Simulation summary

1. LaBiO$_{2}$I$_{2}$ (space group No. 99), isolated sheet, 2 layers thick: PBE+D3(BJ) average nearest-neighbor distance ⟨d$_{NN}$⟩ 2.725 angstrom, thickness d from the bottommost to the topmost atom 15.27 angstrom, average interlayer distance d 9.100 angstrom
2. Li$_{5}$Mg(10$\bar{1}$0) slab (space group No. 189), 4.6 Å slab: PBEsol average nearest-neighbor distance ⟨d$_{NN}$⟩ 2.980 angstrom, slab thickness between the outermost nuclei 3.248 angstrom, minimum atomic pair distance r$_{min}$ 2.972 angstrom
3. TiPdSi$_{2}$(010) slab (space group No. 26), 9.5 Å slab: PBEsol average nearest-neighbor distance ⟨d$_{NN}$⟩ 2.415 angstrom, slab thickness between the outermost nuclei 8.812 angstrom, minimum atomic pair distance r$_{min}$ 2.345 angstrom
4. NiFe, thin (101)-oriented layer, slab thickness ca. 10 Å, Miller indices {111} in the underlying cubic lattice, Mn substitution at the outermost Fe positions: PBEsol average nearest-neighbor distance ⟨d$_{NN}$⟩ 2.442 angstrom, thickness d from the bottommost to the topmost atom 8.310 angstrom, distance from a substituted site to the nearest host atom in the film 2.482 angstrom
5. PtCuO$_{2}$(110) slab (space group No. 53), 8.2 Å slab: PBEsol average nearest-neighbor distance ⟨d$_{NN}$⟩ 1.926 angstrom, slab thickness between the outermost nuclei 6.504 angstrom, minimum atomic pair distance r$_{min}$ 1.846 angstrom
6. rutile VO$_{2}$(001) slab, 4.2 Å slab: r²SCAN average nearest-neighbor distance ⟨d$_{NN}$⟩ 1.794 angstrom, slab thickness between the outermost nuclei 2.768 angstrom, minimum atomic pair distance r$_{min}$ 1.781 angstrom
7. Pt2Ni3Cu, (001) film, about 12 Å thick ({101} on the underlying tetragonal axes), with Co for the outermost Ni: LDA average nearest-neighbor distance ⟨d$_{NN}$⟩ 2.475 angstrom, thickness d from the bottommost to the topmost atom 10.36 angstrom, distance from a substituted site to the nearest host atom in the film 2.405 angstrom
8. TiAl2 (space group Cmmm), (100) surface, 9.8 Å film: PBE average nearest-neighbor distance ⟨d$_{NN}$⟩ 2.749 angstrom, slab thickness between the outermost nuclei 8.068 angstrom, minimum atomic pair distance r$_{min}$ 2.725 angstrom
9. Au (space group Fm-3m), (111) surface, 14.1 Å film: PBEsol average nearest-neighbor distance ⟨d$_{NN}$⟩ 2.882 angstrom, slab thickness between the outermost nuclei 11.82 angstrom, minimum atomic pair distance r$_{min}$ 2.880 angstrom
10. ordered ZnS$_{0.5}$Se$_{0.5}$(010) slab (space group No. 8), 9.7 Å slab: PBEsol average nearest-neighbor distance ⟨d$_{NN}$⟩ 2.313 angstrom, slab thickness between the outermost nuclei 8.228 angstrom, minimum atomic pair distance r$_{min}$ 2.246 angstrom
11. α-As2Te3 (space group C2/m), (100) surface, 20.9 Å film: PBE average nearest-neighbor distance ⟨d$_{NN}$⟩ 2.741 angstrom, slab thickness between the outermost nuclei 21.17 angstrom, minimum atomic pair distance r$_{min}$ 2.658 angstrom
12. fcc Ni(111) slab, 4.1 Å slab: PBE average nearest-neighbor distance ⟨d$_{NN}$⟩ 2.443 angstrom, slab thickness between the outermost nuclei 1.976 angstrom, minimum atomic pair distance r$_{min}$ 2.443 angstrom